Simulation summary

rutile O2Sn [P42/mnm], V_Sn defect, net spin 1 μB at charge -1 and 2 μB at charge -2, in a metastable form at charge -1 by HISS (remark: may be a broken-symmetry spin state; one charge is never the lowest (negative U); such values missed their lab check) -> E_em for electron capture at q = -1 (vertical, if radiative) 0.28 eV, vertical defect-to-conduction-band transition energy, initial charge -2 3.05 eV, vertical emission energy for recombination of a valence band hole with the defect in charge state -2 1.00 eV, optical ionization energy (vertical) for hole detrapping from charge -1 3.77 eV
hexagonal La2O3 [P-3m1], C on O's site, net spin 1 μB at charge +3 and 2 μB at charge +2, in a metastable form at charge +3 by HISS (remark: one charge is never the lowest (negative U); such values missed their lab check) -> E_em for electron capture at q = +3 (vertical, if radiative) 2.19 eV, vertical defect-to-conduction-band transition energy, initial charge +2 4.77 eV
beta-Ga2O3 [C2/m], S_O-V_O, on the O site with 3 Ga neighbours at a mean 1.91 Å and the O site with 4 Ga neighbours at a mean 2.01 Å, net spin 0 μB at charge +2 and 1 μB at charge +1, in a metastable form at charge +1 by HSE06 (remark: one charge is never the lowest (negative U); the host also self-traps holes; such energies were too low in their lab check) -> vertical emission energy for recombination of a valence band hole with the defect in charge state +1 3.05 eV
C [Fd-3m], Rh on C's site, net spin 1 μB at charge 0 and 0 μB at charge -1 by DD-r2SCAN (remark: the spin is unsure; such values missed their lab check) -> E_em for electron capture at q = 0 (vertical, if radiative) 0.92 eV, vertical defect-to-conduction-band transition energy, initial charge -1 1.53 eV, vertical emission energy for recombination of a valence band hole with the defect in charge state -1 4.05 eV, optical ionization energy (vertical) for hole detrapping from charge 0 4.67 eV